First-principles data

Compound & Symmetry & Case & Functional & ΔH$_f$ (E$_F$ = E$_{VBM}$ + E$_g$/2) [eV] \\
\hline
chalcopyrite copper aluminum disulfide & - & Mg$_\text{Cu}$ center, in the growth that favours it most & r2SCAN with HSE06 band edges & 0.81 \\
CaMg(AsO4)F & C2/c & As vacancy, in the growth that favours it most & r2SCAN with HSE06 band edges & 6.23 \\